formula  case  functional  remark  result
interstitial H in amorphous InGaZnO4 (cooled at 270 K/ps)  mean over samples, Fermi level at the conduction band minimum, against ½H2  HSE06 (relaxed in HSE06)  a learned potential made the glass; not checked against measurements  formation energy E^f[X^q] of the lowest-energy site, q = +1 -1.10 eV; formation energy at the most stable site in charge state -1 (hydride only at charge -1) 0.51 eV
an O vacancy in amorphous In-Ga-Zn oxide (In:Ga:Zn = 2:3:1)  174-atom sample no. 8, Fermi level at the conduction band minimum, against ½O2  HSE06 (relaxed in HSE06)  a learned potential made the glass; not checked against measurements; corrected for the glass's own relaxation  formation energy E^f[X^q] of the lowest-energy site, q = +2 2.29 eV
hydrogen interstitial defect in amorphous In-Ga-Zn oxide of metal composition In:Ga:Zn = 2:1:2  161-atom sample no. 1, Fermi level at the conduction band minimum, against ½H2  r2SCAN  a learned potential made the glass; not checked against measurements  formation energy E^f[X^q] of the lowest-energy site, q = +1 -1.28 eV; formation energy at the most stable site in charge state -1 (hydride only at charge -1) 1.17 eV
hydrogen interstitial defect in amorphous In-Ga-Zn oxide of metal composition In:Ga:Zn = 10:1:1  177-atom sample no. 5, Fermi level at the conduction band minimum, against ½H2  DD-PBE0  a learned potential made the glass; not checked against measurements; includes a lasting rearrangement of the glass  formation energy of a hydroxyl with two nearby trapped electrons at the most stable site in charge state -1 -0.01 eV